Computed values

ωB97M-V/SMD//B3LYP-D4 gives HF-induced splitting of Si(NH2)3-NHSi(CH3)3 (SiCN model cluster) at its Si–N bond under aqueous conditions (3 additional explicit water molecules, 1 M etchant, associative mechanism) (remark: this method missed its lab check) a Gibbs free energy of association of the separated reactants into the reactant complex at 25 °C of -5.9 kJ mol⁻¹, a Gibbs free energy of the first transition state (Si-F bond formation) relative to the separated reactants at 25 °C of 6.3 kJ mol⁻¹, a ΔG for forming the first intermediate, an adduct, from the separate reactants at 25 °C of -47.3 kJ mol⁻¹, a free energy of intermediate 2 (an adduct) with respect to the isolated reactants at 25 °C of -8.7 kJ mol⁻¹, a ΔG(separated reactants → H-transfer TS3) at 25 °C of 7.5 kJ mol⁻¹ and a free energy of adduct intermediate IM3 with respect to the isolated reactants at 25 °C of -17.9 kJ mol⁻¹.

ωB97M-V/C-PCM//B3LYP-D4 predicts that the oxidation of the Si–Ge bond in the SiGe cluster model Si(GeH3)(OH)2-GeH3 by HOCl in aqueous solution (with 3 extra water molecules treated explicitly, 1 mol L⁻¹ etchant, oxidation via a multistep mechanism) (remark: this method missed its lab check) has a Gibbs free energy of association of the separated reactants into the reactant complex at 25 °C of 20.7 kJ mol⁻¹, a ΔG(separated reactants → intermediate adduct) at 25 °C of 77.9 kJ mol⁻¹, a Gibbs energy of the second transition state relative to the separated reactants (Ge-O forms, Si-Ge breaks and O-Cl breaks, 25 °C) of 95.4 kJ/mol and a ΔGPC relative to isolated reactants (T = 25 °C) of -376.8 kJ mol⁻¹.

ωB97M-V/SMD//B3LYP-D4 gives the aqueous oxidation of the Si-Si bond of Si(OSiH3)3-SiH3 (a cluster model of silicon under its native oxide) by H2O2 (3 extra explicit waters, c(etchant) = 1 mol/L, oxidation in one step) (remark: this method missed its lab check) a Gibbs free energy of association of the separated reactants into the reactant complex at 25 °C of 40.3 kJ mol⁻¹, a Gibbs energy of the transition state relative to the separated reactants (2 Si-O bonds form, Si-Si breaks, O-O breaks and 4 H transfers, 25 °C) of 114.8 kJ/mol and a ΔGPC relative to isolated reactants (T = 25 °C) of -512.7 kJ mol⁻¹.

DLPNO-CCSD(T)/CBS//B3LYP-D4 plus ωB97M-V/SMD solvation gives the aqueous cleavage of the Si-Cl bond of SiCl3-Cl by OH⁻ (3 further explicit waters, etchant at 1 mol/L, associative path) (remark: this method missed its lab check) a Gibbs free energy of association of the separated reactants into the reactant complex at 25 °C of 33.6 kJ mol⁻¹, a relative Gibbs energy of TS1 (Si-O bond forming and H transfer, 25 °C, separated reactants taken as zero) of 56.2 kJ mol⁻¹, a ΔG(separated reactants → intermediate adduct) at 25 °C of -92.0 kJ mol⁻¹, a G(TS2) − G(separated reactants) for the Si–Cl bond-breaking step at 25 °C of -85.8 kJ mol⁻¹ and a ΔGPC relative to isolated reactants (T = 25 °C) of -123.6 kJ mol⁻¹.

ωB97M-V/C-PCM//B3LYP-D4 predicts that Si–Si bond cleavage in the silicon cluster model SiH3-SiH3 by HF2⁻ in aqueous solution (3 additional explicit water molecules, 1 M etchant, associative mechanism) (remark: this method missed its lab check) has a Gibbs free energy of association of the separated reactants into the reactant complex at 25 °C of 32.3 kJ mol⁻¹, a Gibbs activation energy ΔG‡ of TS1 measured from the separate reactants (2 H transfers with formation of the Si-F bond, 25 °C) of 70.8 kJ mol⁻¹, a ΔG for forming the first intermediate, an adduct, from the separate reactants at 25 °C of 62.2 kJ mol⁻¹, a free energy of intermediate 2, with the bond cleaved and a new group on the centre, relative to the isolated reactants at 25 °C of 86.8 kJ mol⁻¹, a free-energy change for forming the third intermediate (cleaved bond, new group at the reaction centre) from the separated reactants at 25 °C of 93.4 kJ mol⁻¹ and a ΔGPC relative to isolated reactants (T = 25 °C) of -74.8 kJ mol⁻¹.

ωB97M-V/SMD//B3LYP-D4 gives the aqueous cleavage of the B-O bond of B(OH)2-OSi(OH)3 (a cluster model of borosilicate glass) by two HF (3 additional explicit water molecules, 1 M preassociated etchant, associative pathway) (remark: this method missed its lab check) a Gibbs free energy of association of the separated reactants into the reactant complex at 25 °C of 23.0 kJ mol⁻¹, a relative Gibbs energy of TS1 (B-F bond forming and H transfer, 25 °C, separated reactants taken as zero) of 47.6 kJ mol⁻¹, a ΔG for forming the first intermediate, an adduct, from the separate reactants at 25 °C of 13.8 kJ mol⁻¹, a ΔG(separated reactants → TS2) at 25 °C (H transfer) of 24.9 kJ mol⁻¹, a free energy of intermediate 2 (an adduct) with respect to the isolated reactants at 25 °C of 10.4 kJ mol⁻¹ and a G(TS3) − G(separated reactants) at 25 °C for B–O bond breaking with 3 H transfers of 38.4 kJ mol⁻¹.

ωB97M-V/SMD//B3LYP-D4 gives HF2⁻-induced splitting of Si(OH)2F-OSiH3 (SiO2 model cluster) at its Si–O bond under aqueous conditions (3 additional explicit water molecules, 1 M etchant, associative mechanism) (remark: this method missed its lab check) a Gibbs free energy of association of the separated reactants into the reactant complex at 25 °C of 9.0 kJ mol⁻¹, a Gibbs free energy of the first transition state (Si-F bond formation) relative to the separated reactants at 25 °C of 25.9 kJ mol⁻¹, a ΔG(separated reactants → intermediate adduct) at 25 °C of 3.1 kJ mol⁻¹, a ΔG(separated reactants → TS2) for Si–O bond cleavage with transfer of hydrogen at 25 °C of 36.9 kJ mol⁻¹ and a ΔGPC relative to isolated reactants (T = 25 °C) of 9.8 kJ mol⁻¹.

r2SCAN-D4/SMD//B3LYP-D4 predicts that the attack of aqueous HF, accompanied by HCl, that breaks the Si–Si bond of the Si cluster model Si(SiH3)F2-SiH3 (3 additional explicit water molecules, 1 M preassociated etchant, associative pathway) (remark: this method missed its lab check) has a Gibbs free energy of association of the separated reactants into the reactant complex at 25 °C of 25.4 kJ mol⁻¹, a relative Gibbs energy of TS1 (Si-F bond forming and H transfer, 25 °C, separated reactants taken as zero) of 46.1 kJ mol⁻¹, a ΔG(separated reactants → intermediate adduct) at 25 °C of 41.8 kJ mol⁻¹, a Gibbs energy ΔG of the second TS (silicon–silicon bond cleavage and hydrogen transfer) relative to the separate reactants at 25 °C of 104.4 kJ mol⁻¹ and a ΔGPC relative to isolated reactants (T = 25 °C) of -91.7 kJ mol⁻¹.

PBE0-D3(BJ)/SMD//B3LYP-D4 predicts that the aqueous cleavage of the Si-O bond of Si(OH)3-OH by two HF (3 additional explicit water molecules, 1 M preassociated etchant, associative pathway) (remark: this method missed its lab check) has a Gibbs free energy of association of the separated reactants into the reactant complex at 25 °C of 19.7 kJ mol⁻¹, a relative Gibbs energy of TS1 (Si-F bond forming and H transfer, 25 °C, separated reactants taken as zero) of 58.3 kJ mol⁻¹, a ΔG for forming the first intermediate, an adduct, from the separate reactants at 25 °C of 31.4 kJ mol⁻¹, a Gibbs free energy of TS2 (3 H transfers) relative to the separated reactants at 25 °C of 35.6 kJ mol⁻¹, a free energy of intermediate 2 (an adduct) with respect to the isolated reactants at 25 °C of 24.9 kJ mol⁻¹ and a Gibbs free energy of TS3 (Si-O bond cleavage) relative to the separated reactants at 25 °C of 31.8 kJ mol⁻¹.

LC-ωPBE-D3(BJ)/SMD//B3LYP-D4 gives HF2⁻-mediated Ga–O bond cleavage in the Ga(OH)2(H2O)-OSi(OH)3 cluster model of gallium silicate in aqueous solution (pathway with the entering group first bound to the metal, at 1 M etchant with 3 more explicit waters) (remark: this method missed its lab check; includes the metal's uptake of water; the metal may hold too few waters; forms with a further bridge, which can be much lower, were left out) a Gibbs free energy of association of the separated reactants into the reactant complex at 25 °C of -12.9 kJ mol⁻¹, a relative Gibbs energy of TS1 (Ga-F bond forming and H transfer, 25 °C, separated reactants taken as zero) of 11.6 kJ mol⁻¹, a relative Gibbs energy of intermediate 1 (bond intact, new group other than H2O on the metal center, 25 °C, separated reactants = 0) of -31.0 kJ mol⁻¹, a G(TS2) − ΣG(isolated reactants) for the Ga–F bond-forming step at 25 °C of 3.5 kJ mol⁻¹, a Gibbs energy of the 2nd intermediate with respect to the infinitely separated reactants at 25 °C (bond retained, new group other than water coordinated to the metal) of -35.0 kJ mol⁻¹ and a ΔG(separated reactants → H-transfer TS3) at 25 °C of -1.7 kJ mol⁻¹.

ωB97M-V/C-PCM//B3LYP-D4 gives the aqueous oxidation of the Ge-H bond of Ge(SiH3)(OH)2-H (a cluster model of SiGe) by H2O2 (3 further explicit waters, etchant at 1 mol/L, one-step oxidation) (remark: this method missed its lab check) a Gibbs free energy of association of the separated reactants into the reactant complex at 25 °C of 15.6 kJ mol⁻¹ and a ΔGPC relative to isolated reactants (T = 25 °C) of -368.7 kJ mol⁻¹.

ωB97M-V/C-PCM//B3LYP-D4 gives the Si-N bond-breaking reaction of the SiON model cluster Si(OSiH3)2(OH)-NHSiH3 by acid hydrolysis with H3O⁺ as the aqueous etchant (3 additional explicit water molecules, 1 M etchant, associative mechanism) (remark: this method missed its lab check) a Gibbs free energy of association of the separated reactants into the reactant complex at 25 °C of 26.6 kJ mol⁻¹, a Gibbs free energy of the first transition state (Si-O bond formation) relative to the separated reactants at 25 °C of 43.8 kJ mol⁻¹, a ΔG(separated reactants → intermediate adduct) at 25 °C of 28.4 kJ mol⁻¹, a ΔG(separated reactants → TS2) for Si–N bond cleavage with transfer of hydrogen at 25 °C of 43.3 kJ mol⁻¹ and a ΔGPC relative to isolated reactants (T = 25 °C) of -34.1 kJ mol⁻¹.

DLPNO-CCSD(T)/CBS//B3LYP-D4 plus ωB97M-V/SMD solvation gives the aqueous cleavage of the Si-Si bond of SiH2(OH)-SiH2SiH3 (a cluster model of silicon) by HF2⁻ (3 further explicit waters, etchant at 1 mol/L, associative path) (remark: this method missed its lab check) a Gibbs free energy of association of the separated reactants into the reactant complex at 25 °C of 20.9 kJ mol⁻¹, a Gibbs free energy of the first transition state (Si-F bond formation) relative to the separated reactants at 25 °C of 58.2 kJ mol⁻¹, a ΔG for forming the first intermediate, an adduct, from the separate reactants at 25 °C of 38.1 kJ mol⁻¹, a relative Gibbs energy of TS2 (Si-Si cleavage, 25 °C, separated reactants = 0) of 62.8 kJ mol⁻¹, a free energy of intermediate 2, with the bond cleaved and a new group on the centre, relative to the isolated reactants at 25 °C of 47.9 kJ mol⁻¹ and a Gibbs free energy change at 25 °C from the separated reactants to the third transition state (2 H transfers) of 59.9 kJ mol⁻¹.

PBE0-D3(BJ)/SMD//B3LYP-D4 gives Si–Cl bond cleavage in SiCl2(OH)-Cl via acid hydrolysis with H3O⁺ in water (3 additional explicit water molecules, 1 M etchant, associative mechanism) (remark: this method missed its lab check; probably too high, as the hydronium must stay beside the bond) a Gibbs free energy of association of the separated reactants into the reactant complex at 25 °C of 26.8 kJ mol⁻¹, a Gibbs free energy of the first transition state (Si-O bond formation) relative to the separated reactants at 25 °C of 72.2 kJ mol⁻¹, a ΔG for forming the first intermediate, an adduct, from the separate reactants at 25 °C of 69.3 kJ mol⁻¹, a free energy of intermediate 2 (an adduct) with respect to the isolated reactants at 25 °C of 61.0 kJ mol⁻¹, a Gibbs free energy of TS3 (Si-Cl bond cleavage) relative to the separated reactants at 25 °C of 67.0 kJ mol⁻¹ and a ΔGPC relative to isolated reactants (T = 25 °C) of 23.4 kJ mol⁻¹.

PBE0-D3(BJ)/SMD//B3LYP-D4 gives the aqueous etch step in which HF2⁻ breaks the Si-O bond of the SiF3-OSi(CH3)3 cluster (a model for a silylated oxide or low-k layer) (3 additional explicit water molecules, 1 M etchant, associative mechanism) (remark: this method missed its lab check) a Gibbs free energy of association of the separated reactants into the reactant complex at 25 °C of 33.9 kJ mol⁻¹, a ΔG for forming the first intermediate, an adduct, from the separate reactants at 25 °C of -4.3 kJ mol⁻¹, a Gibbs free energy change from the free reactants to the second transition state (formation of the Si–F bond and 4 hydrogen transfers) at 25 °C of 29.1 kJ mol⁻¹, a free energy of intermediate 2 (an adduct) with respect to the isolated reactants at 25 °C of -16.0 kJ mol⁻¹, a Gibbs free energy of TS3 (Si-O bond cleavage) relative to the separated reactants at 25 °C of 5.8 kJ mol⁻¹ and a ΔGPC relative to isolated reactants (T = 25 °C) of -14.1 kJ mol⁻¹.

ωB97M-V/C-PCM//B3LYP-D4 predicts that the aqueous cleavage of the Ge-Si bond of Ge(OSiH3)3-SiH3 (a cluster model of SiGe under its native oxide) by HF (adduct-free direct pathway, 1 M etchant, 3 added explicit waters) (remark: this method missed its lab check) has a Gibbs free energy of association of the separated reactants into the reactant complex at 25 °C of 32.3 kJ mol⁻¹, a free energy of activation for Ge–F bond formation with Ge–Si bond cleavage and 4 hydrogen transfers at 25 °C, measured from the isolated reactants of 200.2 kJ mol⁻¹ and a ΔGPC relative to isolated reactants (T = 25 °C) of 5.8 kJ mol⁻¹.